## OOH adsorbed on the Ir(111) surface precovered with 9.7 × 10^14 O atoms/cm², A = 1.03 nm²
r2SCAN+rVV10//rev-vdW-DF2 results
remark: the same calculation in rev-vdW-DF2 missed its lab check on clean surfaces; the layer rearranges into a higher form than its reference, and a lower one may exist; an adsorbed state may be short-lived; the search may have missed a lower arrangement of the layer
change in adsorption energy relative to the clean surface (positive = weaker binding): 0.38 eV